First-principles data

monoclinic Zn3MgS4 (Cm), point defect Ga_Zn (site 1 of 3), 1 out of 12
functional: r²SCAN+D4
substitution energy E_sub: 1.83 eV

monoclinic SnCoNa2O4 (P2/m), point defect Pb_Sn, 1 out of 4
functional: PBEsol
substitution energy E_sub: 2.43 eV

cubic CrNaRb2Cl6 (Fm-3m), vanadium substituting for Cr, 1 out of 4
functional: BEEF-vdW
remark: doubtful: it includes the strain energy of another functional's geometry
substitution energy E_sub: -0.33 eV

trigonal Ni7Fe2 (P-31m), point defect Mn_Ni (next to 6 Fe and 6 Ni), 1 out of 21
functional: r²SCAN
substitution energy E_sub: 0.23 eV